Simulation summary

Compound  System  Theory  Remark  Result
(110) surface of molybdenum carrying 5.4 Cl per nm² on the terrace  etch step *MoCl4 + *Cl → MoCl5(g) (the Mo is an adatom, and takes Cl from the terrace), A = 1.12 nm² per surface cell  rev-vdW-DF2//r2SCAN+rVV10  not checked against measurements; the open-shell product is less sure  reaction energy including product desorption 5.80 eV; E_des of the gaseous product 5.53 eV; product desorption energy from the most stable adsorption geometry found 5.94 eV
the reaction SiF3CH3* → CH3* + SiF3* on Ru(0001)  -  RPBE//rev-vdW-DF2  not checked against measurements  reaction energy for separately adsorbed reactants and products -0.16 eV